First-principles data

orthorhombic TeSO4 (#46) / PBEsol / formation energy: -1.12 eV per atom
tetragonal Zr4Ti3Mn5V4 (#107) / N12 (remark: doubtful: it includes the strain energy of another functional's geometry) / formation energy: 0.00 eV per atom
tetragonal LaRuIrP2 (#129) / SOGGA (remark: doubtful: it includes the strain energy of another functional's geometry) / formation energy: -1.11 eV per atom
rhombohedral In4Al2P3As3 (#146) / HSE06 (remark: doubtful: it includes the strain energy of another functional's geometry) / formation energy: -0.42 eV per atom
rhombohedral GeSe (germanium selenide) (#166), 2D slab, 1 layer / rVV10 / formation energy: -0.05 eV per atom
trigonal Mg3RhAg2 (#164) / r2SCAN+D3(BJ)-ATM / formation energy: -0.31 eV per atom
Ti2NbNi3Cu3Al3 (Imm2) / r2SCAN / formation energy: -0.45 eV per atom
tetragonal CoPtCu (#99) / PBEsol / formation energy: -0.02 eV per atom
Ga2AlSb3 (P63mc) / PBEsol / formation energy: -0.11 eV per atom
cubic TiTaNbIr (#216) / SevenNet-0 (machine-learned potential) / formation energy: -0.43 eV per atom
monoclinic HfZr3Ta2W2Si4 (#6) / TM (remark: doubtful: it includes the strain energy of another functional's geometry) / formation energy: -0.82 eV per atom
Mg2AgInSe4 (Cm) / PBEsol / formation energy: -0.77 eV per atom